DFT results

With PBEsol, we obtain for NbRhCo4 [F-43m] (spins parallel) a degree of spin polarisation around E_F of -61.68 % and a highest spin moment of any atom of 1.354 μB.
With r2SCAN, we obtain for strontium zirconium oxide [Cmcm] (+5.4% shear strain between [100] and [001]) (remark: doubtful) a direction-averaged hole mass m_h (harmonic mean) of 1.896 mₑ.